Calculated properties

formula & space group & theory & Hill shear modulus [GPa] & polycrystalline Young's modulus (Hill) [GPa] & maximum zone-centre vibrational frequency of the computational cell [cm^-1] & energy relative to the composition-weighted average of SrCuO$_2$ and BaCuO$_2$ in their Cmcm forms [meV atom⁻¹] & ν (Hill average) & longitudinal wave velocity of the polycrystalline aggregate [km s⁻¹] \\
\hline
monoclinic BaSr$_3$Cu$_4$O$_8$ & #8 & MACE-MPA-0 (machine-learned potential) & 37.82 & 98.51 & 545.7 & 12.41 & 0.302 & 5.029 \\